First-principles data

Crystal & Symmetry & Functional & Result \\
\hline
MnP3O9 & P212121 & r2SCAN+U & electron mass (along b) 5.3 m_e \\
Ta$_2$MnCo$_9$ & P4/mmm, #123 & r2SCAN & log moment slope with log volume 0.85; hydrostatic bulk modulus 192 GPa \\